Ba3Sr2CaPd3Ag3 in C2, #5, under biaxial strain of -2% in the (100) plane / r2SCAN+rVV10 / average DOS within approximately ±0.4 eV of the Fermi level: 0.485 states/eV per atom / E_strained − E_unstrained: 5.248 meV atom⁻¹ / average in-plane stress (tensile positive): -1.462 GPa
MgZr2Pt4Zn in R3m, #160, ordering with R3m symmetry, 50% of pairs unlike / r²SCAN / average DOS within approximately ±0.4 eV of the Fermi level: 0.488 states/eV per atom / E_rel (reference: R-3m ordering, 100% unlike pairs): 63.38 meV atom⁻¹
MgTi2O4 in Cmcm, #63, under biaxial strain of -1.5% in the (001) plane / r²SCAN / average DOS within approximately ±0.4 eV of the Fermi level: 0.408 states/eV per atom / E_strained − E_unstrained: 6.151 meV atom⁻¹ / average in-plane stress (tensile positive): -6.562 GPa
TlCoF3 in P4/mmm, #123 / GGA-PBEsol (remark: doubtful: it relaxed to a cell whose proportions differ from the given one's by over 8%) / average DOS within approximately ±0.4 eV of the Fermi level: 0.703 states/eV per atom / highest spin moment of any atom: 2.536 Bohr magnetons
Sr12Ag2MgIn in Cmmm, #65 / optB88-vdW / average DOS within approximately ±0.4 eV of the Fermi level: 0.905 states/eV per atom
VZnHgGa in Pmma / r²SCAN / average DOS within approximately ±0.4 eV of the Fermi level: 0.426 states/eV per atom / energy relative to the ordered Pmmm structure: 7.964 meV atom⁻¹
In3Bi6SbAs2 in C2/m, #12 / r²SCAN / average DOS within approximately ±0.4 eV of the Fermi level: 0.519 states/eV per atom
MoIr3 in Cmcm, #63, same cell size and shape as MnIr3 / r²SCAN / average DOS within approximately ±0.4 eV of the Fermi level: 0.562 states/eV per atom
Ba3Mn2S6 in I4/mmm, #139, magnetic moments reversed on every other (100) plane / BEEF-vdW / average DOS within approximately ±0.4 eV of the Fermi level: 0.321 states/eV per atom / highest spin moment of any atom: 3.540 Bohr magnetons
Mo2Re2S5TeSe2 in Pm, #6, uniaxial strain ∥ [100]: +0.5% / rVV10 / average DOS within approximately ±0.4 eV of the Fermi level: 0.467 states/eV per atom / E_strained − E_unstrained: 0.188 meV atom⁻¹ / tension-positive uniaxial stress: 0.541 GPa
HfTi3Se8 in C2/m, #12, under 0.5 GPa pressure / r²SCAN / average DOS within approximately ±0.4 eV of the Fermi level: 0.200 states/eV per atom
Ge13C in I-4m2, #119 / GGA-PBEsol / average DOS within approximately ±0.4 eV of the Fermi level: 0.106 states/eV per atom
Fe5Si7 in I4mm, #107, under biaxial strain of -2% in the (001) plane / GGA-PBEsol / average DOS within approximately ±0.4 eV of the Fermi level: 0.805 states/eV per atom / electron spin polarization in an energy window around EF: -21.20 % / highest spin moment of any atom: 0.481 Bohr magnetons / average in-plane stress (tensile positive): -6.288 GPa
HfTiPd2Ni2Al2 in Pmn2_1, #31, under biaxial strain of +1% in the (001) plane / GGA-PBEsol / average DOS within approximately ±0.4 eV of the Fermi level: 0.682 states/eV per atom / E_strained − E_unstrained: 1.110 meV atom⁻¹ / average in-plane stress (tensile positive): 1.606 GPa
Pt3SeS3Te2 in P3m1, #156, ordering with P3m1 symmetry, 33% of pairs unlike / r2SCAN+D3(BJ) / average DOS within approximately ±0.4 eV of the Fermi level: 0.303 states/eV per atom
Sc6SiTe4S in C2/m / r2SCAN+rVV10 / average DOS within approximately ±0.4 eV of the Fermi level: 0.498 states/eV per atom
ZrTa6C7 in C2/m, #12 / GGA-PBEsol / average DOS within approximately ±0.4 eV of the Fermi level: 0.294 states/eV per atom
Sn8Bi2AsP3 in Pm, #6 / r2SCAN+rVV10 / average DOS within approximately ±0.4 eV of the Fermi level: 0.354 states/eV per atom
HfSnS2Te2 in Imma, +1.2% biaxial strain in the (001) plane / rev-vdW-DF2 / average DOS within approximately ±0.4 eV of the Fermi level: 0.368 states/eV per atom / E_strained − E_unstrained: 1.246 meV atom⁻¹ / average in-plane stress (tensile positive): 0.578 GPa
CuMoSe4 in P-1, #2 / BEEF-vdW / average DOS within approximately ±0.4 eV of the Fermi level: 0.567 states/eV per atom
Mg4Ga2N in I4_1/amd, #141 / optB88-vdW / average DOS within approximately ±0.4 eV of the Fermi level: 0.153 states/eV per atom
Ca2ScIn9 in I4/mmm, #139, same cell size and shape as Ca2LaIn9 / GGA-PBEsol / average DOS within approximately ±0.4 eV of the Fermi level: 0.525 states/eV per atom
Th3P4-type La3Te4, uniaxial strain ∥ [110]: -1% / optB88-vdW / average DOS within approximately ±0.4 eV of the Fermi level: 0.864 states/eV per atom
AlIn in Pmmn, #59 / WC (remark: doubtful: the k-mesh, or the interpolation on it, may be too coarse) / average DOS within approximately ±0.4 eV of the Fermi level: 0.436 states/eV per atom